| Compound | Theory | W_sep [J/m2] | d_min (film–substrate) [Å] | Interface dipole potential [eV] |
|---|---|---|---|---|
| F-43m GaAs(100) on P42/nmc HfO2(001) | r²SCAN+rVV10 | 0.490 | 1.99 | 0.340 |